Relaxed structures from a DFT study of Pd at the coincidence interface of Cu(111) with Al-terminated wurtzite AlN(0001)

They can include metastable forms and reference structures, such as a clean host or a free molecule. Learned potentials proposed many of the starting structures, and made any amorphous part.

A periodic cell (Al36Cu90N36Pd), relaxed in r2SCAN with the first 31 atoms held:
163
Lattice="8.849 2.1896 0 -6.3207 6.5687 0 0 0 24.834" pbc="T T T"
Al -0.415 1.695 21.163
Al 2.532 2.424 21.188
Al 5.483 3.158 21.188
Al -2.521 3.887 21.188
Al 0.422 4.62 21.188
Al 3.372 5.347 21.188
Al -4.635 6.074 21.163
Al -1.684 6.802 21.188
Al 1.267 7.54 21.163
N 2.532 8.752 21.696
N -2.098 2.185 21.773
N 0.848 2.913 21.769
N 1.684 5.836 21.773
N 4.638 6.561 21.769
N -3.369 7.286 21.773
N -0.419 8.024 21.769
N 3.796 3.643 21.854
N -1.261 5.103 21.875
Cu 6.308 2.039 23.657
Cu -1.423 2.164 23.677
Cu 3.806 2.225 23.672
Cu 1.15 2.269 23.657
Cu 2.563 4.343 23.672
Cu 5.019 4.361 23.672
Cu 1.365 6.432 23.677
Cu 3.929 6.621 23.657
Cu -3.725 6.712 23.677
Cu 2.532 8.752 23.653
Cu -0.07 4.348 23.751
Cu -2.51 4.449 23.751
Cu -1.202 6.512 23.751
Cu -0.02 1.449 0.856
Cu 5.042 1.443 0.901
Cu 2.501 1.487 0.882
Cu -1.272 3.618 0.935
Cu 3.796 3.64 0.905
Cu 6.308 3.595 0.881
Cu 1.27 3.659 0.9
Cu -5.043 5.85 0.855
Cu 0.027 5.831 0.936
Cu 2.577 5.838 0.88
Cu 5.075 5.818 0.899
Cu -2.539 5.851 0.935
Cu 1.279 8 0.856
Cu 1.263 0.714 2.948
Cu 7.587 2.898 2.947
Cu 2.534 7.284 2.947
Cu -2.53 2.893 2.969
Cu 0.006 2.898 2.964
Cu 2.53 2.904 2.968
Cu 5.058 2.902 2.967
Cu -3.795 5.09 2.964
Cu -1.262 5.092 2.981
Cu 1.276 5.093 2.971
Cu 3.796 5.092 2.966
Cu -2.532 7.29 2.972
Cu 0.003 7.287 2.965
Cu -1.268 2.166 5.019
Cu 1.264 2.168 5.021
Cu 3.794 2.168 5.029
Cu 6.318 2.167 5.022
Cu -2.533 4.358 5.031
Cu 0 4.353 5.031
Cu 2.527 4.352 5.029
Cu 5.051 4.359 5.029
Cu -3.793 6.55 5.019
Cu -1.264 6.548 5.032
Cu 1.265 6.544 5.02
Cu 3.791 6.546 5.021
Cu 2.527 8.736 5.006
Cu -0.005 1.435 7.071
Cu 2.526 1.443 7.084
Cu 5.049 1.432 7.098
Cu -1.273 3.61 7.088
Cu 1.259 3.625 7.098
Cu 3.787 3.624 7.091
Cu 6.306 3.621 7.082
Cu -5.06 5.813 7.071
Cu -2.543 5.823 7.089
Cu 0.009 5.817 7.087
Cu 2.531 5.806 7.081
Cu 5.055 5.813 7.099
Cu 1.26 8.002 7.069
Cu 1.266 0.695 9.116
Cu 7.575 2.897 9.113
Cu 2.513 7.26 9.113
Cu -2.561 2.854 9.174
Cu 0.024 2.862 9.157
Cu 2.531 2.893 9.157
Cu 5.037 2.895 9.155
Cu -3.84 5.063 9.159
Pd -1.273 5.077 9.234
Cu 1.298 5.072 9.17
Cu 3.782 5.063 9.155
Cu -2.554 7.305 9.177
Cu -0.001 7.306 9.154
Cu 2.518 8.719 11.126
Cu 1.272 2.118 11.214
Cu -1.247 2.158 11.213
Cu 6.329 2.183 11.205
Cu -3.808 6.503 11.223
Cu 1.233 6.548 11.21
Cu 3.745 6.53 11.212
Cu 3.787 2.153 11.293
Cu 2.514 4.338 11.289
Cu 5.046 4.346 11.287
Cu -2.571 4.317 11.376
Cu 0.027 4.322 11.37
Cu -1.276 6.576 11.373
Al 2.965 0.74 13.594
Al 0.834 2.92 13.598
Al 3.795 3.643 13.582
Al -4.2 4.383 13.598
Al 6.724 4.376 13.595
Al -1.261 5.103 13.622
Al 1.696 5.815 13.594
Al -6.318 6.565 13.62
Al -0.418 8.008 13.598
N -0.431 1.701 14.247
N 2.525 2.434 14.248
N 5.478 3.148 14.247
N 3.383 5.349 14.246
N -4.624 6.087 14.247
N 1.272 7.525 14.245
N -2.525 3.888 14.262
N 0.424 4.617 14.262
N -1.682 6.804 14.263
Al 5.48 3.156 16.15
Al 3.375 5.346 16.15
Al -0.423 1.7 16.154
Al 2.531 2.428 16.151
Al -2.527 3.888 16.162
Al 0.425 4.614 16.162
Al -4.628 6.08 16.154
Al -1.681 6.807 16.162
Al 1.268 7.532 16.153
N 0.847 2.913 16.769
N 3.796 3.644 16.764
N 6.74 4.374 16.769
N -1.261 5.103 16.772
N 1.691 5.829 16.768
N 4.637 6.563 16.769
N -3.365 7.297 16.769
N -0.418 8.024 16.769
N 2.531 8.753 16.757
Al 0.849 2.914 18.67
Al 3.796 3.644 18.661
Al 6.743 4.376 18.669
Al -1.261 5.103 18.667
Al 1.688 5.83 18.669
Al 4.638 6.561 18.67
Al -3.365 7.293 18.669
Al -0.42 8.025 18.67
Al 2.532 8.752 18.662
N -0.419 1.701 19.26
N 2.538 2.43 19.285
N 5.476 3.161 19.285
N -2.522 3.891 19.287
N 0.419 4.617 19.287
N 3.374 5.34 19.285
N -4.628 6.075 19.26
N -1.679 6.801 19.287
N 1.265 7.533 19.26

A periodic cell (Al36Cu90N36Pd), relaxed in r2SCAN with the first 31 atoms held:
163
Lattice="8.849 2.1896 0 -6.3207 6.5687 0 0 0 24.834" pbc="T T T"
Al -0.415 1.695 21.163
Al 2.532 2.424 21.188
Al 5.483 3.158 21.188
Al -2.521 3.887 21.188
Al 0.422 4.62 21.188
Al 3.372 5.347 21.188
Al -4.635 6.074 21.163
Al -1.684 6.802 21.188
Al 1.267 7.54 21.163
N 2.532 8.752 21.696
N -2.098 2.185 21.773
N 0.848 2.913 21.769
N 1.684 5.836 21.773
N 4.638 6.561 21.769
N -3.369 7.286 21.773
N -0.419 8.024 21.769
N 3.796 3.643 21.854
N -1.261 5.103 21.875
Cu 6.308 2.039 23.657
Cu -1.423 2.164 23.677
Cu 3.806 2.225 23.672
Cu 1.15 2.269 23.657
Cu 2.563 4.343 23.672
Cu 5.019 4.361 23.672
Cu 1.365 6.432 23.677
Cu 3.929 6.621 23.657
Cu -3.725 6.712 23.677
Cu 2.532 8.752 23.653
Cu -0.07 4.348 23.751
Cu -2.51 4.449 23.751
Cu -1.202 6.512 23.751
Cu 5.044 1.443 0.899
Cu -0.017 1.45 0.856
Cu 2.504 1.484 0.881
Cu -1.27 3.617 0.937
Cu 3.796 3.639 0.903
Cu 6.31 3.596 0.881
Cu 1.27 3.658 0.898
Cu -5.041 5.848 0.854
Cu -2.537 5.85 0.935
Cu 0.028 5.83 0.936
Cu 2.578 5.837 0.879
Cu 5.078 5.817 0.898
Cu 1.28 8 0.854
Cu 1.269 0.71 2.944
Cu 7.592 2.901 2.945
Cu 2.536 7.283 2.943
Cu -2.525 2.893 2.975
Cu 0.01 2.898 2.97
Cu 2.533 2.9 2.962
Cu 5.059 2.903 2.962
Cu -3.788 5.087 2.963
Cu -1.258 5.09 2.985
Cu 1.277 5.091 2.968
Cu 3.799 5.09 2.959
Cu -2.524 7.287 2.972
Cu 0.005 7.287 2.963
Cu -1.262 2.169 5.027
Cu 1.27 2.158 5.02
Cu 3.8 2.166 5.022
Cu 6.32 2.174 5.011
Cu 2.53 4.342 5.015
Cu -2.526 4.356 5.043
Cu 0.004 4.351 5.042
Cu 5.054 4.36 5.026
Cu -3.778 6.546 5.014
Cu -1.253 6.545 5.04
Cu 1.264 6.54 5.013
Cu 3.794 6.542 5.01
Cu 2.532 8.736 5
Cu -5.027 5.823 7.04
Cu 2.529 5.775 7.043
Cu 1.242 8.011 7.038
Cu -0.001 1.431 7.077
Cu 2.543 1.435 7.082
Cu 5.056 1.435 7.091
Cu -1.266 3.624 7.121
Cu 1.264 3.607 7.095
Cu 3.795 3.617 7.084
Cu 6.31 3.635 7.083
Cu -2.509 5.812 7.113
Cu 0.007 5.804 7.114
Cu 5.054 5.815 7.1
Cu 1.291 0.726 9.119
Cu 7.564 2.919 9.117
Pd 2.527 7.25 9.116
Cu -2.529 2.883 9.179
Cu 0.008 2.888 9.165
Cu 2.542 2.886 9.155
Cu 5.049 2.887 9.151
Cu 1.248 5.033 9.174
Cu 3.81 5.029 9.155
Cu -3.748 5.061 9.162
Cu -1.261 5.069 9.222
Cu -2.529 7.269 9.175
Cu -0.051 7.262 9.157
Cu 1.282 2.133 11.218
Cu -1.241 2.15 11.229
Cu 6.336 2.166 11.197
Cu -3.805 6.508 11.221
Cu 1.233 6.534 11.244
Cu 3.793 6.518 11.235
Cu 2.53 8.742 11.167
Cu 3.8 2.146 11.282
Cu -2.53 4.327 11.339
Cu 0.01 4.333 11.337
Cu 2.522 4.339 11.284
Cu 5.063 4.338 11.286
Cu -1.276 6.54 11.329
Al 0.001 0.004 13.634
Al 2.961 0.741 13.596
Al 0.831 2.919 13.602
Al 3.792 3.645 13.581
Al -4.205 4.383 13.606
Al 6.724 4.377 13.603
Al -1.261 5.102 13.604
Al 1.694 5.813 13.607
Al -0.415 8.01 13.593
N 2.523 2.435 14.25
N 5.475 3.148 14.246
N 1.271 7.527 14.249
N -0.434 1.706 14.257
N -2.528 3.891 14.258
N 0.419 4.616 14.262
N 3.381 5.347 14.255
N -4.626 6.088 14.252
N -1.682 6.806 14.252
Al -0.424 1.702 16.161
Al 2.53 2.429 16.152
Al 5.478 3.156 16.15
Al -2.529 3.889 16.159
Al 0.422 4.614 16.161
Al 3.374 5.346 16.155
Al -4.629 6.08 16.158
Al -1.681 6.808 16.154
Al 1.266 7.532 16.157
N 0.847 2.914 16.772
N 3.795 3.643 16.767
N 6.737 4.376 16.77
N -1.263 5.104 16.77
N 1.688 5.829 16.77
N 4.636 6.563 16.77
N -3.364 7.297 16.768
N -0.42 8.024 16.767
N 2.53 8.754 16.76
Al 0.848 2.915 18.672
Al 3.795 3.643 18.662
Al 6.742 4.376 18.67
Al -1.262 5.104 18.666
Al 1.686 5.83 18.67
Al 4.637 6.561 18.671
Al -3.364 7.294 18.669
Al -0.421 8.025 18.669
Al 2.531 8.753 18.664
N -0.42 1.702 19.26
N 2.538 2.43 19.286
N 5.475 3.161 19.286
N -2.523 3.892 19.287
N 0.418 4.617 19.287
N 3.373 5.34 19.285
N -4.628 6.076 19.26
N -1.68 6.802 19.287
N 1.264 7.534 19.26

A slab (Al36Cu91N36Pd), relaxed in r2SCAN with the first 31 atoms held:
164
Lattice="8.849 2.1896 0 -6.3207 6.5687 0 0 0 35.53" pbc="T T F"
Al -0.415 1.694 14.159
Al 2.531 2.423 14.184
Al 5.483 3.157 14.184
Al -2.521 3.886 14.184
Al 0.422 4.619 14.184
Al 3.371 5.346 14.184
Al -4.636 6.073 14.159
Al -1.685 6.801 14.184
Al 1.267 7.539 14.159
N 2.531 8.751 14.692
N -2.099 2.185 14.769
N 0.847 2.913 14.765
N 3.795 3.642 14.85
N 1.684 5.836 14.769
N 4.637 6.56 14.765
N -3.369 7.286 14.769
N -0.42 8.023 14.765
N -1.261 5.102 14.871
Cu 2.531 8.751 16.649
Cu 6.308 2.038 16.653
Cu -1.423 2.163 16.673
Cu 3.805 2.225 16.668
Cu 1.149 2.268 16.653
Cu -0.071 4.347 16.747
Cu 2.562 4.343 16.668
Cu -2.511 4.448 16.747
Cu 5.018 4.36 16.668
Cu 1.365 6.431 16.673
Cu -1.203 6.511 16.747
Cu 3.928 6.621 16.653
Cu -3.726 6.712 16.673
Pd 0.075 6.306 4.681
Al 3.752 3.654 6.496
Al -1.143 5.184 6.528
Al 4.596 6.577 6.499
Al -0.361 7.89 6.532
Al 0.868 2.958 6.571
Al 1.597 5.861 6.581
Al 2.527 8.699 6.581
Al -2.092 2.181 6.888
Al -3.368 7.291 7.009
N 5.472 3.101 7.097
N -2.503 3.939 7.098
N -0.376 1.685 7.19
N 3.343 5.355 7.171
N 2.53 2.446 7.261
N 0.433 4.586 7.33
N -4.643 6.058 7.267
N -1.68 6.804 7.315
N 1.289 7.555 7.339
Al -0.383 1.687 9.149
Al 5.459 3.12 9.097
Al -2.526 3.929 9.097
Al 3.361 5.349 9.1
Al 2.522 2.459 9.186
Al 0.43 4.612 9.19
Al -4.657 6.052 9.196
Al -1.655 6.798 9.207
Al 1.272 7.535 9.2
N 6.736 4.376 9.633
N 3.807 3.655 9.73
N 4.642 6.542 9.734
N -3.372 7.296 9.728
N 0.003 0.001 9.783
N 5.901 1.465 9.778
N 0.845 2.908 9.785
N -1.265 5.093 9.774
N 1.699 5.826 9.779
Al 6.739 4.377 11.628
Al 5.9 1.461 11.684
Al 0.846 2.913 11.687
Al 3.801 3.65 11.651
Al -1.264 5.096 11.675
Al 1.692 5.827 11.68
Al 4.639 6.549 11.661
Al -3.367 7.292 11.668
Al 2.529 8.754 11.685
N -0.433 1.705 12.235
N -4.624 6.068 12.235
N 1.263 7.531 12.248
N 2.543 2.43 12.259
N 5.48 3.17 12.255
N -2.524 3.88 12.257
N 0.418 4.616 12.275
N 3.377 5.337 12.27
N -1.683 6.8 12.264
Cu 5.04 1.444 18.731
Cu -0.02 1.452 18.686
Cu 2.499 1.49 18.714
Cu 3.796 3.642 18.737
Cu 6.307 3.594 18.713
Cu 1.27 3.663 18.731
Cu 2.58 5.84 18.713
Cu 5.077 5.818 18.73
Cu -5.042 5.851 18.686
Cu 1.279 8 18.685
Cu -1.272 3.618 18.765
Cu 0.028 5.833 18.766
Cu -2.539 5.853 18.766
Cu 1.261 0.717 20.782
Cu -2.53 2.894 20.805
Cu 0.006 2.903 20.799
Cu 2.528 2.91 20.802
Cu 5.055 2.904 20.802
Cu 7.588 2.901 20.781
Cu -3.796 5.093 20.799
Cu -1.262 5.096 20.81
Cu 1.277 5.1 20.806
Cu 3.797 5.096 20.802
Cu -2.535 7.294 20.806
Cu 0.002 7.291 20.798
Cu 2.533 7.289 20.781
Cu 2.525 8.742 22.849
Cu -1.265 2.17 22.857
Cu 1.263 2.171 22.858
Cu 3.789 2.174 22.867
Cu 6.318 2.175 22.858
Cu -2.532 4.36 22.863
Cu 0 4.361 22.863
Cu 2.528 4.362 22.867
Cu 5.052 4.361 22.867
Cu -3.798 6.552 22.857
Cu -1.268 6.553 22.863
Cu 1.263 6.554 22.857
Cu 3.787 6.552 22.858
Cu -0.006 1.444 24.921
Cu 2.522 1.444 24.926
Cu 5.051 1.446 24.926
Cu -1.27 3.634 24.924
Cu 1.258 3.633 24.926
Cu 3.787 3.635 24.932
Cu 6.315 3.635 24.926
Cu -5.064 5.825 24.921
Cu -2.536 5.824 24.924
Cu -0.006 5.824 24.924
Cu 2.522 5.824 24.926
Cu 5.049 5.825 24.927
Cu 1.259 8.014 24.921
Cu 1.254 0.709 26.982
Cu -2.538 2.899 26.982
Cu -0.009 2.898 26.982
Cu 2.519 2.898 26.985
Cu 5.048 2.898 26.985
Cu 7.577 2.898 26.982
Cu -3.803 5.089 26.982
Cu -1.274 5.089 26.98
Cu 1.254 5.088 26.982
Cu 3.782 5.088 26.985
Cu -2.538 7.278 26.982
Cu -0.009 7.278 26.981
Cu 2.518 7.278 26.982
Cu -1.273 2.167 29.023
Cu 1.255 2.167 29.025
Cu 3.784 2.167 29.025
Cu 6.313 2.168 29.024
Cu -2.538 4.358 29.023
Cu -0.01 4.357 29.023
Cu 2.519 4.357 29.025
Cu 5.048 4.358 29.025
Cu -3.801 6.546 29.024
Cu -1.273 6.547 29.023
Cu 1.255 6.547 29.024
Cu 3.783 6.547 29.025
Cu 2.52 8.736 29.024

A slab (Al36Cu91N36Pd), relaxed in r2SCAN with the first 31 atoms held:
164
Lattice="8.849 2.1896 0 -6.3207 6.5687 0 0 0 35.53" pbc="T T F"
Al -0.415 1.694 14.159
Al 2.531 2.423 14.184
Al 5.483 3.157 14.184
Al -2.521 3.886 14.184
Al 0.422 4.619 14.184
Al 3.371 5.346 14.184
Al -4.636 6.073 14.159
Al -1.685 6.801 14.184
Al 1.267 7.539 14.159
N 2.531 8.751 14.692
N -2.099 2.185 14.769
N 0.847 2.913 14.765
N 3.795 3.642 14.85
N 1.684 5.836 14.769
N 4.637 6.56 14.765
N -3.369 7.286 14.769
N -0.42 8.023 14.765
N -1.261 5.102 14.871
Cu 2.531 8.751 16.649
Cu 6.308 2.038 16.653
Cu -1.423 2.163 16.673
Cu 3.805 2.225 16.668
Cu 1.149 2.268 16.653
Cu -0.071 4.347 16.747
Cu 2.562 4.343 16.668
Cu -2.511 4.448 16.747
Cu 5.018 4.36 16.668
Cu 1.365 6.431 16.673
Cu -1.203 6.511 16.747
Cu 3.928 6.621 16.653
Cu -3.726 6.712 16.673
Pd -0.495 1.715 4.708
Al 5.898 1.486 6.502
Al 3.835 3.644 6.512
Al -4.178 4.354 6.514
Al -1.283 5.079 6.5
Al -0.04 0.135 6.592
Al -1.994 2.153 6.649
Al 0.734 2.818 6.584
Al -3.363 7.291 6.848
Al 1.692 5.834 6.939
N 2.506 2.455 7.16
N 5.501 3.169 7.219
N -2.515 3.867 7.219
N 0.41 4.584 7.174
N 3.402 5.339 7.211
N -4.668 6.066 7.165
N -1.654 6.798 7.205
N 1.272 7.572 7.18
N -0.41 1.698 7.52
Al 2.516 2.454 9.129
Al 5.489 3.165 9.132
Al -2.523 3.876 9.132
Al 0.398 4.583 9.139
Al 3.408 5.336 9.148
Al -4.659 6.061 9.137
Al -1.658 6.8 9.141
Al 1.261 7.577 9.148
Al -0.42 1.699 9.326
N 5.899 1.461 9.747
N 3.798 3.635 9.737
N -4.204 4.375 9.741
N -1.264 5.098 9.743
N 1.682 5.832 9.664
N -3.372 7.296 9.681
N 0.87 2.936 9.806
N 6.713 4.383 9.808
N 2.539 8.725 9.802
Al 1.683 5.83 11.639
Al -3.366 7.293 11.644
Al 0.86 2.925 11.7
Al 3.797 3.639 11.653
Al -4.207 4.372 11.662
Al 6.728 4.381 11.697
Al -1.264 5.101 11.659
Al -0.423 8.026 11.667
Al 2.535 8.737 11.698
N -0.419 1.701 12.239
N 3.367 5.341 12.244
N -4.617 6.074 12.241
N 1.258 7.522 12.239
N 2.547 2.422 12.265
N 5.469 3.156 12.276
N -2.524 3.899 12.277
N 0.419 4.628 12.266
N -1.685 6.802 12.251
Cu 5.039 1.443 18.732
Cu -0.021 1.451 18.685
Cu 2.499 1.489 18.714
Cu 3.795 3.641 18.737
Cu 6.306 3.594 18.712
Cu 1.269 3.662 18.731
Cu 2.579 5.839 18.713
Cu 5.076 5.817 18.73
Cu -5.042 5.85 18.686
Cu 1.278 7.999 18.686
Cu -1.273 3.617 18.765
Cu 0.028 5.832 18.766
Cu -2.54 5.852 18.766
Cu 1.26 0.716 20.782
Cu -2.531 2.893 20.805
Cu 0.005 2.901 20.799
Cu 2.527 2.909 20.802
Cu 5.054 2.903 20.802
Cu 7.586 2.9 20.781
Cu -3.796 5.092 20.799
Cu -1.263 5.094 20.81
Cu 1.276 5.098 20.806
Cu 3.796 5.095 20.802
Cu -2.537 7.293 20.806
Cu 0.001 7.29 20.799
Cu 2.532 7.288 20.781
Cu 2.524 8.74 22.849
Cu -1.267 2.168 22.857
Cu 1.262 2.169 22.858
Cu 3.788 2.172 22.867
Cu 6.317 2.173 22.858
Cu -2.534 4.359 22.863
Cu -0.001 4.359 22.863
Cu 2.526 4.36 22.867
Cu 5.051 4.359 22.867
Cu -3.799 6.55 22.857
Cu -1.269 6.551 22.863
Cu 1.261 6.552 22.858
Cu 3.786 6.551 22.858
Cu -0.008 1.442 24.921
Cu 2.52 1.442 24.926
Cu 5.05 1.444 24.926
Cu -1.272 3.632 24.924
Cu 1.257 3.631 24.926
Cu 3.785 3.632 24.932
Cu 6.314 3.633 24.926
Cu -5.066 5.823 24.921
Cu -2.537 5.822 24.924
Cu -0.007 5.822 24.924
Cu 2.52 5.822 24.926
Cu 5.047 5.823 24.927
Cu 1.257 8.012 24.921
Cu 1.252 0.707 26.982
Cu -2.54 2.897 26.982
Cu -0.011 2.896 26.982
Cu 2.517 2.896 26.985
Cu 5.046 2.896 26.984
Cu 7.575 2.896 26.982
Cu -3.805 5.087 26.982
Cu -1.276 5.087 26.98
Cu 1.252 5.086 26.982
Cu 3.78 5.086 26.985
Cu -2.54 7.276 26.982
Cu -0.01 7.276 26.981
Cu 2.516 7.276 26.982
Cu -1.275 2.165 29.023
Cu 1.253 2.164 29.025
Cu 3.782 2.165 29.025
Cu 6.311 2.166 29.024
Cu -2.54 4.355 29.023
Cu -0.012 4.354 29.023
Cu 2.517 4.355 29.025
Cu 5.046 4.355 29.025
Cu -3.803 6.544 29.024
Cu -1.275 6.545 29.023
Cu 1.253 6.544 29.023
Cu 3.781 6.545 29.025
Cu 2.518 8.734 29.024

A slab (Al36Cu90N36Pd), relaxed in r2SCAN with the first 31 atoms held:
163
Lattice="8.849 2.1896 0 -6.3207 6.5687 0 0 0 35.53" pbc="T T F"
Al -0.415 1.694 14.159
Al 2.531 2.423 14.184
Al 5.483 3.157 14.184
Al -2.521 3.886 14.184
Al 0.422 4.619 14.184
Al 3.371 5.346 14.184
Al -4.636 6.073 14.159
Al -1.685 6.801 14.184
Al 1.267 7.539 14.159
N 2.531 8.751 14.692
N -2.099 2.185 14.769
N 0.847 2.913 14.765
N 3.795 3.642 14.85
N 1.684 5.836 14.769
N 4.637 6.56 14.765
N -3.369 7.286 14.769
N -0.42 8.023 14.765
N -1.261 5.102 14.871
Cu 2.531 8.751 16.649
Cu 6.308 2.038 16.653
Cu -1.423 2.163 16.673
Cu 3.805 2.225 16.668
Cu 1.149 2.268 16.653
Cu -0.071 4.347 16.747
Cu 2.562 4.343 16.668
Cu -2.511 4.448 16.747
Cu 5.018 4.36 16.668
Cu 1.365 6.431 16.673
Cu -1.203 6.511 16.747
Cu 3.928 6.621 16.653
Cu -3.726 6.712 16.673
Al 0.844 2.911 6.503
Al 3.796 3.642 6.502
Al -1.262 5.102 6.501
Al 4.638 6.563 6.503
Al -0.417 8.021 6.503
Al 2.531 8.752 6.512
Al 6.746 4.372 6.877
Al 1.688 5.833 6.878
Al -3.369 7.29 6.875
N -0.398 1.691 7.237
N 2.526 2.446 7.229
N 5.466 3.141 7.229
N -2.531 3.906 7.23
N 0.409 4.601 7.229
N 3.394 5.34 7.229
N -4.647 6.059 7.236
N -1.662 6.799 7.229
N 1.261 7.555 7.236
Al -0.396 1.69 9.166
Al 2.526 2.448 9.156
Al 5.464 3.14 9.157
Al -2.532 3.908 9.156
Al 0.408 4.598 9.156
Al 3.396 5.338 9.157
Al -4.648 6.058 9.165
Al -1.66 6.799 9.156
Al 1.26 7.557 9.166
N 6.742 4.373 9.716
N 1.688 5.829 9.715
N -3.366 7.293 9.715
N 0.849 2.915 9.765
N 3.795 3.642 9.761
N -1.261 5.102 9.761
N 4.638 6.558 9.766
N -0.422 8.023 9.765
N 2.531 8.751 9.763
Al 0.849 2.914 11.678
Al 3.795 3.642 11.669
Al 6.743 4.375 11.658
Al -1.261 5.102 11.669
Al 1.686 5.829 11.658
Al 4.638 6.558 11.678
Al -3.365 7.291 11.658
Al -0.422 8.023 11.678
Al 2.531 8.751 11.676
N -0.423 1.702 12.237
N -4.625 6.076 12.237
N 1.264 7.528 12.237
N 2.539 2.424 12.262
N 5.478 3.163 12.262
N -2.521 3.887 12.264
N 0.421 4.618 12.263
N 3.369 5.339 12.262
N -1.684 6.801 12.264
Cu 5.04 1.443 18.731
Cu -0.02 1.451 18.686
Cu 2.499 1.489 18.714
Cu 3.795 3.642 18.737
Cu 6.307 3.593 18.712
Cu 1.269 3.662 18.731
Cu -5.042 5.85 18.685
Cu 2.579 5.839 18.713
Cu 5.077 5.816 18.73
Cu 1.279 7.999 18.685
Cu -1.273 3.617 18.765
Cu 0.027 5.832 18.766
Cu -2.54 5.852 18.766
Cu 1.26 0.716 20.782
Cu -2.531 2.893 20.806
Cu 0.004 2.902 20.799
Cu 2.527 2.909 20.802
Cu 5.053 2.903 20.802
Cu 7.586 2.901 20.78
Cu -3.797 5.092 20.798
Cu -1.264 5.094 20.811
Cu 1.275 5.098 20.805
Cu 3.796 5.096 20.802
Cu -2.537 7.292 20.806
Cu 0.001 7.29 20.799
Cu 2.531 7.288 20.782
Cu 2.523 8.741 22.849
Cu -1.267 2.169 22.858
Cu 1.261 2.17 22.857
Cu 3.788 2.174 22.867
Cu 6.317 2.174 22.857
Cu -2.535 4.36 22.864
Cu -0.001 4.361 22.864
Cu 2.526 4.362 22.866
Cu 5.051 4.361 22.866
Cu -3.799 6.551 22.856
Cu -1.269 6.552 22.862
Cu 1.262 6.553 22.858
Cu 3.786 6.553 22.859
Cu -0.007 1.441 24.921
Cu 2.52 1.442 24.925
Cu 5.05 1.443 24.925
Cu -1.273 3.632 24.92
Cu 1.259 3.63 24.927
Cu 3.784 3.632 24.931
Cu 6.311 3.632 24.927
Cu -5.067 5.825 24.922
Cu -2.538 5.824 24.925
Cu -0.007 5.824 24.923
Cu 2.522 5.822 24.927
Cu 5.045 5.822 24.927
Cu 1.255 8.011 24.922
Cu 1.257 0.709 26.986
Cu -2.54 2.898 26.977
Cu -0.012 2.895 26.976
Cu 2.511 2.9 26.985
Cu 5.052 2.9 26.986
Cu 7.578 2.896 26.979
Cu -3.808 5.084 26.98
Cu -1.275 5.086 26.975
Cu 1.251 5.089 26.98
Cu 3.779 5.082 26.99
Cu -2.539 7.269 26.983
Cu -0.014 7.279 26.986
Cu 2.516 7.276 26.981
Cu -1.278 2.171 29.021
Cu 1.213 2.165 29.037
Cu 6.351 2.171 29.037
Cu -2.535 4.357 29.021
Cu -0.013 4.352 29.021
Cu 2.493 4.39 29.039
Cu 5.065 4.392 29.038
Cu -3.821 6.508 29.037
Cu -1.254 6.511 29.034
Cu 3.776 6.543 29.027
Cu 1.253 6.552 29.025
Cu 2.523 8.733 29.025
Pd 3.782 2.166 29.127
